Within r²SCAN0, the (010) surface of Sc4AlGaN6 (C2/m) (13.8 Å film) is found to have a conduction band minimum below the vacuum level of 1.58 eV.
A (010)-oriented surface of magnesium zinc oxide MgZn3O4 (Amm2, no. 38) (7.9 Å film) was studied in WC, where its conduction band minimum below the vacuum level equals 5.85 eV.
The (11-20) surface of wurtzite CdS (P63mc) (4.2 Å film) was studied in r2SCAN meta-GGA, where its conduction band minimum below the vacuum level equals 3.66 eV. Experimentally, CdS (P63mc) has an electron affinity of 4.5 eV.
Within DFT (PBEsol), a (11-20)-oriented surface of zinc germanium diarsenide (ZnGeAs2) (R3m, no. 160) (8.0 Å film) is found to have a conduction band minimum below the vacuum level of 4.68 eV. In the lab, ZnGeAs2 (chalcopyrite, I-42d) shows an electron affinity of 4.2 eV.